{"compound": "Si/Si1−xGex (x = 0.59375) heterojunction on a (001) Si0.75Ge0.25 substrate", "method": "HSE06 with spin–orbit coupling", "electron barrier from the first layer into the second [eV]": 0.368, "hole barrier from the first layer into the second [eV]": -0.495, "calculated first layer's gap [eV]": 0.961, "calculated second layer's gap [eV]": 0.834}
{"compound": "CdS0.375Se0.625/Cd0.6875Mg0.3125S0.75Te0.25 on InP(001)", "method": "HSE06 with spin–orbit coupling", "electron barrier from the first layer into the second [eV]": 0.451, "hole barrier from the first layer into the second [eV]": -0.167, "calculated first layer's gap [eV]": 1.550, "calculated second layer's gap [eV]": 1.835}
{"compound": "GaAs1−xSbx (x = 0.5625)/Al0.125Ga0.875As0.1875Sb0.8125 heterojunction on a (001) InP substrate", "method": "HSE06 with spin–orbit coupling", "electron barrier from the first layer into the second [eV]": 0.289, "hole barrier from the first layer into the second [eV]": -0.178, "calculated first layer's gap [eV]": 0.693, "calculated second layer's gap [eV]": 0.803}
{"compound": "AlSb/InxGa1−xAs (x = 0.8125) heterojunction on a (001) GaSb substrate", "method": "HSE06 with spin–orbit coupling", "electron barrier from the first layer into the second [eV]": -1.361, "hole barrier from the first layer into the second [eV]": 0.126, "calculated first layer's gap [eV]": 1.456, "calculated second layer's gap [eV]": 0.221}
{"compound": "InxAl1−xAs (x = 0.75)/InAs heterojunction on a (001) InAs substrate", "method": "HSE06 with spin–orbit coupling", "electron barrier from the first layer into the second [eV]": -0.315, "hole barrier from the first layer into the second [eV]": -0.059, "calculated first layer's gap [eV]": 0.674, "calculated second layer's gap [eV]": 0.300}
{"compound": "In0.375Al0.4375Ga0.1875As/InAs1−xPx (x = 0.75) heterojunction on a (001) InP substrate", "method": "HSE06 with spin–orbit coupling", "electron barrier from the first layer into the second [eV]": -0.274, "hole barrier from the first layer into the second [eV]": 0.092, "calculated first layer's gap [eV]": 1.276, "calculated second layer's gap [eV]": 1.094}
{"compound": "LaSc0.5In0.5O3/BaSnO3 on Ba0.5Pb0.5ZrO3(001)", "method": "a dielectric-dependent hybrid with spin–orbit coupling", "remark": "this method failed a lab check: barrier for electrons", "electron barrier from the first layer into the second [eV]": -3.797}
{"compound": "MgS1−xSex (x = 0.125)/ZnSe heterojunction on a (001) GaAs substrate", "method": "HSE06 with spin–orbit coupling", "electron barrier from the first layer into the second [eV]": -0.528, "hole barrier from the first layer into the second [eV]": -1.388, "calculated first layer's gap [eV]": 4.234, "calculated second layer's gap [eV]": 2.318}
{"compound": "AlxGa1−xN (x = 0.5)/AlxGa1−xN (x = 0.3125) heterojunction on a (0001) GaN substrate", "method": "HSE06 with spin–orbit coupling", "electron barrier from the first layer into the second [eV]": -0.227, "calculated first layer's gap [eV]": 4.121, "calculated second layer's gap [eV]": 3.795}
{"compound": "AlAs1−xSbx (x = 0.3125)/InP heterojunction on a (001) InP substrate", "method": "HSE06 with spin–orbit coupling", "electron barrier from the first layer into the second [eV]": -0.499, "hole barrier from the first layer into the second [eV]": 0.361, "calculated first layer's gap [eV]": 1.523, "calculated second layer's gap [eV]": 1.384}
{"compound": "LaScO3/KxNa1−xNbO3 (x = 0.5) heterojunction on a (001) NdScO3 substrate", "method": "a dielectric-dependent hybrid with spin–orbit coupling", "remark": "this method failed a lab check: barrier for electrons", "electron barrier from the first layer into the second [eV]": -3.081}
{"compound": "InxAl1−xP (x = 0.75)/InxAl1−xP (x = 0.25) heterojunction on a (001) GaAs substrate", "method": "HSE06 with spin–orbit coupling", "electron barrier from the first layer into the second [eV]": -0.242, "hole barrier from the first layer into the second [eV]": 0.288, "calculated first layer's gap [eV]": 2.002, "calculated second layer's gap [eV]": 2.049}
{"compound": "In0.625Ga0.375As/In0.4375Ga0.5625As on InP(001)", "method": "HSE06 with spin–orbit coupling", "electron barrier from the first layer into the second [eV]": 0.081, "hole barrier from the first layer into the second [eV]": 0.010, "calculated first layer's gap [eV]": 0.536, "calculated second layer's gap [eV]": 0.627}
{"compound": "AlAs0.125Sb0.875/In0.5625Ga0.4375As0.5Sb0.5 on GaSb(001)", "method": "HSE06 with spin–orbit coupling", "electron barrier from the first layer into the second [eV]": -0.980, "hole barrier from the first layer into the second [eV]": -0.235, "calculated first layer's gap [eV]": 1.508, "calculated second layer's gap [eV]": 0.293}
{"compound": "MgSe1−xTex (x = 0.3125)/InAs heterojunction on a (110) InAs substrate", "method": "HSE06 with spin–orbit coupling", "remark": "this method failed a lab check: barrier for electrons", "electron barrier from the first layer into the second [eV]": -1.366}
{"compound": "In0.5Ga0.5As0.5625Sb0.4375/InAs heterojunction on a (110) InAs substrate", "method": "HSE06 with spin–orbit coupling", "electron barrier from the first layer into the second [eV]": -0.290, "hole barrier from the first layer into the second [eV]": 0.336, "calculated first layer's gap [eV]": 0.254, "calculated second layer's gap [eV]": 0.300}
{"compound": "InAs/GaAs1−xSbx (x = 0.9375) heterojunction on a (001) GaSb substrate", "method": "HSE06 with spin–orbit coupling", "electron barrier from the first layer into the second [eV]": 0.783, "hole barrier from the first layer into the second [eV]": -0.546, "calculated first layer's gap [eV]": 0.263, "calculated second layer's gap [eV]": 0.500}
{"compound": "InAs1−xSbx (x = 0.0625)/InxGa1−xSb (x = 0.1875) heterojunction on a (001) InAs0.9375Sb0.0625 substrate", "method": "HSE06 with spin–orbit coupling", "electron barrier from the first layer into the second [eV]": 0.786, "hole barrier from the first layer into the second [eV]": -0.572, "calculated first layer's gap [eV]": 0.207, "calculated second layer's gap [eV]": 0.422}
{"compound": "PbZrO3/BaxCa1−xSnO3 (x = 0.5) heterojunction on a (001) PbZrO3 substrate", "method": "a dielectric-dependent hybrid with spin–orbit coupling", "remark": "this method failed a lab check: barrier for electrons", "electron barrier from the first layer into the second [eV]": -1.142}
{"compound": "SrZrxSn1−xO3 (x = 0.5)/YScxIn1−xO3 (x = 0.5) heterojunction on a (001) SrZr0.5Sn0.5O3 substrate", "method": "a dielectric-dependent hybrid with spin–orbit coupling", "remark": "this method failed a lab check: barrier for electrons", "electron barrier from the first layer into the second [eV]": 0.065}
{"compound": "ZnxMg1−xSe (x = 0.1875)/MgS1−xSex (x = 0.6875) heterojunction on a (110) InP substrate", "method": "HSE06 with spin–orbit coupling", "electron barrier from the first layer into the second [eV]": 0.139, "hole barrier from the first layer into the second [eV]": 0.259, "calculated first layer's gap [eV]": 3.213, "calculated second layer's gap [eV]": 3.611}
{"compound": "Si1−xGex (x = 0.65625)/Si0.4375Ge0.5Sn0.0625 heterojunction on a (001) Ge substrate", "method": "HSE06 with spin–orbit coupling", "electron barrier from the first layer into the second [eV]": 0.006, "hole barrier from the first layer into the second [eV]": 0.028, "calculated first layer's gap [eV]": 0.737, "calculated second layer's gap [eV]": 0.772}
{"compound": "AlxGa1−xN (x = 0.5)/In0.125Al0.125Ga0.75N heterojunction on a (0001) GaN substrate", "method": "HSE06 with spin–orbit coupling", "electron barrier from the first layer into the second [eV]": -0.767, "calculated first layer's gap [eV]": 4.121, "calculated second layer's gap [eV]": 2.932}
{"compound": "CdS1−xTex (x = 0.625)/CdSe1−xTex (x = 0.9375) heterojunction on a (001) CdSe0.625Te0.375 substrate", "method": "HSE06 with spin–orbit coupling", "electron barrier from the first layer into the second [eV]": 0.259, "hole barrier from the first layer into the second [eV]": -0.316, "calculated first layer's gap [eV]": 1.215, "calculated second layer's gap [eV]": 1.158}